Simulation summary

Compound, Symmetry, Functional, r2SCAN gap with SOC [eV]
Pb4SnPoS4, R3m, r2SCAN + SOC, 0.00
K6SrCl8, "Fm-3m, No. 225", r2SCAN + SOC, 6.01